First-principles data

We ran rMS-RPBEl on SbSe2 (C2/m, No. 12) (at the lattice parameters of AsSe2) (remark: doubtful: the cell's symmetry or starting geometry may have kept it from a lower structure) and found that its hole mass (harmonic mean over directions) is 0.342 m_e.